Simulation summary

[PBEsol (partly with r2SCAN force constants) + T-matrix and Boltzmann transport] 3C-SiC in F-43m, Cl on the C site (ClC), charge +2, 1 unpaired electron, no free-carrier scattering, 1e20 defects/cm³ (remark: the same calculation in r2SCAN missed its lab check on dopants that give free carriers; leaves out scattering by the defect's spin or reorientation; may not be converged in the phonon mesh; from a small supercell, whose images affect the defect strongly): lattice thermal conductivity κL at room temperature in the mass-only approximation for defect scattering = 350 W/mK
[r2SCAN + T-matrix and Boltzmann transport] wurtzite InN in P63mc, interstitial Fe, charge +2, 4 unpaired electrons, no free-carrier scattering, 1e20 defects/cm³ (remark: this method missed its lab check on dopants that give free carriers; the defect's scattering is probably a little low; leaves out scattering by the defect's spin or reorientation): κ_lat perpendicular to c at room temperature = 51.5 W/mK, κph(300 K) along c = 53.3 W/mK